Computed values

formula  functional  remark  Allen-Feldman thermal conductivity at 300 K [W/(m K)]  thermal diffusivity at 300 K [mm²/s]
a-Se0.43Te0.31Ge0.26  r²SCAN+rVV10  a learned potential made the glass; this method failed its lab check; its conductivities tend to be low  0.128  0.107
amorphous Si74H20N6 at 2.265 g/cm³  r²SCAN+rVV10  a learned potential made the glass; this method failed its lab check; its conductivities tend to be low  0.627  0.351
amorphous Bi50Zr50 oxide  r²SCAN+rVV10  a learned potential made the glass; the cells have voids; this method failed its lab check; its conductivities tend to be low  0.662  0.302
a-In0.39Sn0.39Ge0.22O1.8  r²SCAN+rVV10  a learned potential made the glass; this method failed its lab check; its conductivities tend to be low  0.742  0.306
a-C3H2 (ρ = 1.812 g/cm³)  r²SCAN+rVV10  a learned potential made the glass; this method failed its lab check; its conductivities tend to be low  1.00  0.557
a-Si0.59Al0.33Li0.08O1.71  r²SCAN+rVV10  a learned potential made the glass; the cells have voids; this method failed its lab check; its conductivities tend to be low  1.02  0.533
a-Hf0.59Al0.41O1.79  r²SCAN+rVV10  a learned potential made the glass; this method failed its lab check; its conductivities tend to be low  0.905  0.348
amorphous hafnium aluminum oxynitride (Al/(Hf+Al) = 0.29, N/(N+O) = 0.1)  r²SCAN+rVV10  a learned potential made the glass; this method failed its lab check; its conductivities tend to be low  0.858  0.334
a-Al0.53Ti0.47O1.73  r²SCAN+rVV10  a learned potential made the glass; this method failed its lab check; its conductivities tend to be low  1.31  0.515
amorphous Zn66Ga17Ge17 oxide  r²SCAN+rVV10  a learned potential made the glass; this method failed its lab check; its conductivities tend to be low  0.766  0.289
amorphous Hf57Ti23Mg20 oxide  r²SCAN+rVV10  a learned potential made the glass; this method failed its lab check; its conductivities tend to be low  0.869  0.336
a-Ti0.74Nb0.2Pb0.06O2.04  r²SCAN+rVV10  a learned potential made the glass; this method failed its lab check; its conductivities tend to be low  1.03  0.408